[HSE06 on r²SCAN geometries] SiC (F-43m), P on C's site at the Si core of the Lomer edge dislocation, Burgers vector 1/2⟨110⟩, line along ⟨110⟩, glide plane (001), core structure: 5/7 ring, one defect per 12.3 Å of line (remark: the same calculation in r2SCAN missed its lab check in Si; the crystal between the cell's cores is strongly sheared): E_b to the dislocation (q = +1, E_b > 0 attractive) = 3.17 eV
[r2SCAN] Ge (Fd-3m), Ge-site Mn impurity at the 30-degree Shockley partial dislocation, Burgers vector 1/6⟨112⟩, line along ⟨110⟩, glide plane (111), core structure: glide set, with its core atoms paired along the line, one defect per 16.1 Å of line (remark: this method missed its lab check in Si): E_b to the dislocation (E_b > 0 attractive), E_F at midgap, q_core = -1, q_bulk = -2 = 1.03 eV, E_b to the dislocation (q = -1, E_b > 0 attractive) = 0.91 eV